* a Si dangling bond (backed by three C) near the interface of Al2O3 on 4H-SiC(0001), 0.9 Å into the 4H-SiC from interface 1, the Si face, (0001), of 4H-SiC against Al2O3, total charge +1, reaction: Si-H + H on an anion → bare Si + H2: r2SCAN meta-GGA (remark: one path at one site in one model; the end was held apart, and is no minimum; the H2 is bound to the site; the same calculation in HSE06 missed its lab check) energy of the final state relative to the neutral dangling bond alone, H2 in the gas and a hole at the valence edge of 4H-SiC -1.01 eV